Calculated properties

Formula  Symmetry  Theory  Result
MgYRh$_{4}$  F$\bar{4}$3m  HSE12+SOC  average DOS within approximately ±0.2 eV of the Fermi level 0.571 states/eV per atom
Ge$_{2}$As$_{2}$Te$_{5}$  P$\bar{3}$m1  vdW-DF2  softest optical mode frequency at q = 0 (negative if unstable) -95.78 cm⁻¹